compound & space group & functional & result \\
\hline
C12H14Br2SiZr & C2/c & r²SCAN+rVV10 & avg. Bader vol. (Zr) 12.7 Å³; avg. Bader vol. (Si) 4.6 Å³; avg. Bader vol. (C) 12.1 Å³; avg. Bader vol. (H) 6.8 Å³; avg. Bader vol. (Br) 40.4 Å³ \\
ScTaGe & I4/mmm & DFT (r2SCAN) & avg. Bader vol. (Sc) 12.0 Å³; avg. Bader vol. (Ta) 17.9 Å³; avg. Bader vol. (Ge) 26.8 Å³ \\
NaCaBiF6 & P3 & DFT (r2SCAN) & avg. Bader vol. (Na) 8.5 Å³; avg. Bader vol. (Ca) 11.2 Å³; avg. Bader vol. (Bi) 15.1 Å³; avg. Bader vol. (F) 13.4 Å³ \\
Sr3Pt4As4 & Immm & DFT (r2SCAN) & avg. Bader vol. (Sr) 18.6 Å³; avg. Bader vol. (Pt) 25.8 Å³; avg. Bader vol. (As) 21.7 Å³ \\
C8H23Cl2N3V & Cc & r²SCAN+rVV10 & avg. Bader vol. (N) 12.4 Å³; avg. Bader vol. (H) 6.8 Å³; avg. Bader vol. (V) 9.2 Å³; avg. Bader vol. (C) 8.9 Å³; avg. Bader vol. (Cl) 33.3 Å³ \\
LaY2Mg3 & P4/mmm & DFT (r2SCAN) & avg. Bader vol. (La) 32.4 Å³; avg. Bader vol. (Y) 24.2 Å³; avg. Bader vol. (Mg) 31.0 Å³ \\
nickel gallium oxide & Imma & r²SCAN+U & avg. Bader vol. (Ni) 11.0 Å³; avg. Bader vol. (Ga) 6.9 Å³; avg. Bader vol. (O) 11.9 Å³ \\
Pd12CuGa3 & P4/mmm & DFT (r2SCAN) & avg. Bader vol. (Pd) 15.5 Å³; avg. Bader vol. (Cu) 11.3 Å³; avg. Bader vol. (Ga) 11.9 Å³ \\